When a substitutional copper dopant in c-Si (charge state -1, free-carrier scattering neglected, defect concentration 1 × 10²⁰ cm⁻³) is calculated with HSE06 (partly with r²SCAN force constants) + T-matrix and Boltzmann transport (remark: the same calculation in r2SCAN missed its lab check on dopants that give free carriers; rough, as its electronic state depends on the k-points; the force constants are rough), the κL (300 K, defect mass perturbation only) is 120 W/(m K) and the LTC at room temperature with the defect modelled solely by changes in interatomic force constants is 58.2 W/(m K).
We ran PBEsol (partly with r²SCAN force constants) + T-matrix and Boltzmann transport on barium substituting for aluminum in sapphire (Al₂O₃) (orientationally averaged, 1×10²⁰ cm⁻³ defects in the -1 charge state, Ba displaced from the lattice site on relaxation, without phonon–carrier scattering) (remark: the same calculation in r2SCAN missed its lab check on dopants that give free carriers; the defect's scattering is probably a little low) and found that its LTC at room temperature with the defect modelled solely by changes in interatomic force constants is 29.7 W/(m K).
We ran r²SCAN + T-matrix and Boltzmann transport on titanium substituting for boron in c-BN (charge state +1, free-carrier scattering neglected) (remark: this method missed its lab check on dopants that give free carriers; the defect's scattering is probably a little low) and found that its κph (T = 300 K, n_def = 1 × 10¹⁷ cm⁻³) is 810 W/(m K), its lattice component of the thermal conductivity at room temperature with 1 × 10¹⁸ defects per cm³ is 780 W/(m K), its κL at room temperature with 1 × 10¹⁹ defects/cm³ is 635 W/(m K), its κph (T = 300 K, N_def = 1 × 10²⁰ cm⁻³) is 323 W/(m K) and its phonon thermal conductivity at room temperature and a defect density of 1 × 10²¹ cm⁻³ is 100 W/(m K).
When aluminum substituting for zirconium in monoclinic ZrO₂ (charge state -1, free-carrier scattering neglected, defect concentration 1×10²⁰ cm⁻³, lattice parameters a < b < c) is calculated with HSE06 (partly with r²SCAN force constants) + T-matrix and Boltzmann transport (remark: the same calculation in r2SCAN missed its lab check on dopants that give free carriers; the defect's scattering is probably a little low; the host's anharmonic force constants fit less well than usual), the κL along a at room temperature is 9.49 W/(m K), the lattice thermal conductivity along the b axis at room temperature is 11.2 W/(m K) and the lattice thermal conductivity κL along c* at room temperature is 8.43 W/(m K).
We ran PBEsol (partly with r²SCAN force constants) + T-matrix and Boltzmann transport on chromium substituting for indium in ZnInGaO₄ [R3m] (ordered structure, neutral defect, 3 unpaired electrons, directionally averaged) (remark: the same calculation in r2SCAN missed its lab check; leaves out scattering by the defect's spin or reorientation; the real, disordered material conducts heat much less well) and found that its κph (T = 300 K, n_def = 1 × 10¹⁷ cm⁻³) is 23.2 W/(m K), its lattice component of the thermal conductivity at room temperature with 1 × 10¹⁸ defects per cm³ is 23.2 W/(m K), its κL at room temperature with 1 × 10¹⁹ defects/cm³ is 23.0 W/(m K), its κph (T = 300 K, N_def = 1 × 10²⁰ cm⁻³) is 21.8 W/(m K) and its phonon thermal conductivity at room temperature and a defect density of 1 × 10²¹ cm⁻³ is 16.3 W/(m K).
When Pd on Si's site in 3C-SiC [F-43m] (charge +2, no free-carrier scattering) is calculated with r²SCAN + T-matrix and Boltzmann transport (remark: this method missed its lab check on dopants that give free carriers; the defect's scattering is probably a little low; may not be converged in the phonon mesh), the κph (T = 300 K, n_def = 1 × 10¹⁷ cm⁻³) is 500 W/(m K), the lattice component of the thermal conductivity at room temperature with 1 × 10¹⁸ defects per cm³ is 473 W/(m K), the κL at room temperature with 1 × 10¹⁹ defects/cm³ is 383 W/(m K) and the κph (T = 300 K, N_def = 1 × 10²⁰ cm⁻³) is 206 W/(m K).
We ran r²SCAN + T-matrix and Boltzmann transport on magnesium substituting for beryllium in wurtzite BeO (defects of charge -2, no scattering by free electrons or holes, mean over crystal directions) (remark: this method missed its lab check on dopants that give free carriers; the defect's scattering is probably a little low) and found that its κph (T = 300 K, n_def = 1 × 10¹⁷ cm⁻³) is 352 W/(m K), its lattice component of the thermal conductivity at room temperature with 1 × 10¹⁸ defects per cm³ is 338 W/(m K), its κL at room temperature with 1 × 10¹⁹ defects/cm³ is 253 W/(m K), its κph (T = 300 K, N_def = 1 × 10²⁰ cm⁻³) is 86.8 W/(m K) and its phonon thermal conductivity at room temperature and a defect density of 1 × 10²¹ cm⁻³ is 18.5 W/(m K).
When Hf on Ga's site in zinc-blende GaP [F-43m] (charge +1, no free-carrier scattering, 1e20 defects/cm³) is calculated with r²SCAN + T-matrix and Boltzmann transport (remark: this method missed its lab check on dopants that give free carriers; the defect's scattering is probably a little low), the κ_lat at room temperature with boundary scattering (L = 20 nm) is 5.68 W/(m K), the κ_lat at room temperature with boundary scattering (L = 100 nm) is 10.9 W/(m K) and the κ_lat at room temperature with boundary scattering (L = 1000 nm) is 18.0 W/(m K).
We ran r²SCAN + T-matrix and Boltzmann transport on interstitial iron in monoclinic HfO₂ (charge state +3, 3 unpaired electrons, free-carrier scattering neglected, defect concentration 1 × 10²⁰ cm⁻³, directionally averaged) (remark: this method missed its lab check on dopants that give free carriers; the defect's scattering is probably a little low; leaves out scattering by the defect's spin or reorientation; the host's anharmonic force constants fit less well than usual) and found that its κ_lat at room temperature with boundary scattering (L = 20 nm) is 4.48 W/(m K), its κ_lat at room temperature with boundary scattering (L = 100 nm) is 6.61 W/(m K) and its κ_lat at room temperature with boundary scattering (L = 1000 nm) is 9.06 W/(m K).
When a substitutional iron dopant in diamond (C) (uncharged) is calculated with PBEsol (partly with r²SCAN force constants) + T-matrix and Boltzmann transport (remark: the same calculation in r2SCAN missed its lab check; from a small supercell, whose images affect the defect strongly), the κph (T = 300 K, n_def = 1 × 10¹⁷ cm⁻³) is 2290 W/(m K), the lattice component of the thermal conductivity at room temperature with 1 × 10¹⁸ defects per cm³ is 2150 W/(m K), the κL at room temperature with 1 × 10¹⁹ defects/cm³ is 1560 W/(m K) and the κph (T = 300 K, N_def = 1 × 10²⁰ cm⁻³) is 632 W/(m K).
We ran HSE06 (partly with r²SCAN force constants) + T-matrix and Boltzmann transport on lead substituting for aluminum in wurtzite AlN (q = +1, defect density 1×10²⁰ cm⁻³, without phonon-carrier scattering, orientational average) (remark: the same calculation in r2SCAN missed its lab check on dopants that give free carriers; the defect's scattering is probably a little low; from a small supercell, whose images affect the defect strongly) and found that its LTC at room temperature with the defect modelled solely by changes in interatomic force constants is 240 W/(m K).
We ran HSE06 (partly with r²SCAN force constants) + T-matrix and Boltzmann transport on titanium substituting for indium in ZB InP (charge state +1, free-carrier scattering neglected) (remark: the same calculation in r2SCAN missed its lab check on dopants that give free carriers; the defect's scattering is probably a little low) and found that its κph (T = 300 K, n_def = 1 × 10¹⁷ cm⁻³) is 71.5 W/(m K), its lattice component of the thermal conductivity at room temperature with 1 × 10¹⁸ defects per cm³ is 70.0 W/(m K), its κL at room temperature with 1 × 10¹⁹ defects/cm³ is 58.8 W/(m K), its κph (T = 300 K, N_def = 1 × 10²⁰ cm⁻³) is 29.9 W/(m K) and its phonon thermal conductivity at room temperature and a defect density of 1 × 10²¹ cm⁻³ is 11.9 W/(m K).
We ran HSE06 (partly with r²SCAN force constants) + T-matrix and Boltzmann transport on phosphorus substituting for oxygen in rock-salt MgO (1 × 10²⁰ cm⁻³ neutral defects, each with 1 unpaired spin) (remark: the same calculation in r2SCAN missed its lab check; leaves out scattering by the defect's spin or reorientation; the change in the bonds probably reaches beyond the atoms calculated) and found that its κ_lat at room temperature with boundary scattering (L = 20 nm) is 14.4 W/(m K), its κ_lat at room temperature with boundary scattering (L = 100 nm) is 21.0 W/(m K) and its κ_lat at room temperature with boundary scattering (L = 1000 nm) is 27.5 W/(m K).
We ran PBEsol (partly with r²SCAN force constants) + T-matrix and Boltzmann transport on scandium substituting for gallium in ZB GaAs (neutral, defect concentration 1 × 10²⁰ cm⁻³) (remark: the same calculation in r2SCAN missed its lab check; from a small supercell, whose images affect the defect strongly) and found that its κ_lat at room temperature with boundary scattering (L = 20 nm) is 4.99 W/(m K), its κ_lat at room temperature with boundary scattering (L = 100 nm) is 9.16 W/(m K) and its κ_lat at room temperature with boundary scattering (L = 1000 nm) is 14.6 W/(m K).
When calcium substituting for silicon in β-Si₃N₄ [P6₃/m] (q = -2, defect density 1×10²⁰ cm⁻³, without phonon-carrier scattering, orientational average) is calculated with HSE06 (partly with r²SCAN force constants) + T-matrix and Boltzmann transport (remark: the same calculation in r2SCAN missed its lab check on dopants that give free carriers; the defect's scattering is probably a little low; this method makes the pure crystal's conductivity far too high), the LTC at room temperature with the defect modelled solely by changes in interatomic force constants is 60.0 W/(m K).
We ran r²SCAN + T-matrix and Boltzmann transport on silicon substituting for zinc in B4 ZnO (charge state +2, free-carrier scattering neglected, defect concentration 1 × 10²⁰ cm⁻³) (remark: this method missed its lab check on dopants that give free carriers; the defect's scattering is probably a little low) and found that its lattice thermal conductivity perpendicular to the c axis at room temperature is 33.1 W/(m K) and its c-axis lattice thermal conductivity κL at room temperature is 35.8 W/(m K).
We ran PBEsol (partly with r²SCAN force constants) + T-matrix and Boltzmann transport on aluminum substituting for boron in c-BP (uncharged) (remark: the same calculation in r2SCAN missed its lab check) and found that its κph (T = 300 K, n_def = 1 × 10¹⁷ cm⁻³) is 493 W/(m K), its lattice component of the thermal conductivity at room temperature with 1 × 10¹⁸ defects per cm³ is 475 W/(m K), its κL at room temperature with 1 × 10¹⁹ defects/cm³ is 386 W/(m K), its κph (T = 300 K, N_def = 1 × 10²⁰ cm⁻³) is 222 W/(m K) and its phonon thermal conductivity at room temperature and a defect density of 1 × 10²¹ cm⁻³ is 91.8 W/(m K).
We ran HSE06 (partly with r²SCAN force constants) + T-matrix and Boltzmann transport on interstitial hydrogen in hexagonal GaN (q = +1, defect density 1×10²⁰ cm⁻³, without phonon-carrier scattering, orientational average) (remark: the same calculation in r2SCAN missed its lab check on dopants that give free carriers; the defect's scattering is probably a little low; rough, as an atom is too loosely held to be harmonic) and found that its κ_lat at room temperature with boundary scattering (L = 20 nm) is 16.2 W/(m K), its κ_lat at room temperature with boundary scattering (L = 100 nm) is 34.2 W/(m K) and its κ_lat at room temperature with boundary scattering (L = 1000 nm) is 58.5 W/(m K).
When B on Al's site in zinc-blende AlAs [F-43m] (neutral, 1e20 defects/cm³) is calculated with HSE06 (partly with r²SCAN force constants) + T-matrix and Boltzmann transport (remark: the same calculation in r2SCAN missed its lab check), the κ_lat at room temperature with boundary scattering (L = 20 nm) is 7.50 W/(m K), the κ_lat at room temperature with boundary scattering (L = 100 nm) is 17.3 W/(m K) and the κ_lat at room temperature with boundary scattering (L = 1000 nm) is 36.4 W/(m K).
When zinc substituting for aluminum in AlSb [F4̄3m] (charge state -1, free-carrier scattering neglected, defect concentration 1 × 10²⁰ cm⁻³) is calculated with HSE06 (partly with r²SCAN force constants) + T-matrix and Boltzmann transport (remark: the same calculation in r2SCAN missed its lab check on dopants that give free carriers; the defect's scattering is probably a little low), the LTC at room temperature with the defect modelled solely by changes in interatomic force constants is 54.6 W/(m K).
We ran PBEsol (partly with r²SCAN force constants) + T-matrix and Boltzmann transport on niobium substituting for tin in rutile SnO₂ (charge state +1, free-carrier scattering neglected, defect concentration 1 × 10²⁰ cm⁻³) (remark: the same calculation in r2SCAN missed its lab check on dopants that give free carriers; the defect's scattering is probably a little low; the change in the bonds probably reaches beyond the atoms calculated) and found that its lattice thermal conductivity perpendicular to the c axis at room temperature is 29.0 W/(m K) and its c-axis lattice thermal conductivity κL at room temperature is 41.8 W/(m K).
We ran HSE06 (partly with r²SCAN force constants) + T-matrix and Boltzmann transport on interstitial Al in cubic BAs [F-43m] (charge +1, no free-carrier scattering, 1e20 defects/cm³) (remark: the same calculation in r2SCAN missed its lab check on dopants that give free carriers; rough, as its electronic state depends on the k-points; the force constants are rough) and found that its κ_lat at room temperature with boundary scattering (L = 20 nm) is 16.0 W/(m K), its κ_lat at room temperature with boundary scattering (L = 100 nm) is 35.6 W/(m K) and its κ_lat at room temperature with boundary scattering (L = 1000 nm) is 66.4 W/(m K).
When a vacancy on O's site in rutile GeO2 [P42/mnm] (charge +2, no free-carrier scattering, 1e20 defects/cm³, averaged over directions) is calculated with HSE06 (partly with r²SCAN force constants) + T-matrix and Boltzmann transport (remark: the same calculation in r2SCAN missed its lab check on dopants that give free carriers; the defect's scattering is probably a little low; a lower structure may have been missed; this charge state may not be the stable one), the κ_lat at room temperature with boundary scattering (L = 20 nm) is 13.1 W/(m K), the κ_lat at room temperature with boundary scattering (L = 100 nm) is 22.0 W/(m K) and the κ_lat at room temperature with boundary scattering (L = 1000 nm) is 32.8 W/(m K).
We ran HSE06 (partly with r²SCAN force constants) + T-matrix and Boltzmann transport on Ca on Si's site in zinc-blende GeSi [F-43m] (ordered model, neutral, Ca relaxed off the site, 1e20 defects/cm³) (remark: the same calculation in r2SCAN missed its lab check; rough, as its electronic state depends on the k-points; the real, disordered material conducts heat much less well; rough, as it relaxed to another structure than r2SCAN's; that move may be an artifact of one k-point; rough, as its distortion may be an artifact of one k-point) and found that its κ_lat at room temperature with boundary scattering (L = 20 nm) is 6.16 W/(m K), its κ_lat at room temperature with boundary scattering (L = 100 nm) is 10.2 W/(m K) and its κ_lat at room temperature with boundary scattering (L = 1000 nm) is 14.4 W/(m K).